According to GGA-PBE, a neutral H interstitial in Sn2ZrHfS8 (space group P3m1, trigonal) (36-atom cell, μi = μi(pure element)) (remark: doubtful: it includes the strain energy of another functional's geometry) has an E_f of 0.67 eV.